Within r²SCAN, Ir2SnSi (Pmmn) is found to have a ΔHf of -0.5 eV per atom.

Within r2SCAN+rVV10, trigonal In2Ge3Sb2 (P3) is found to have a ΔHf of 0.0 eV per atom.

Within r2SCAN+rVV10, HgCdTeSe (R3m) is found to have a ΔHf of -0.4 eV per atom.

Within HSE, tetragonal TaTcO4 (I4_1md) is found to have a ΔHf of -2.3 eV per atom.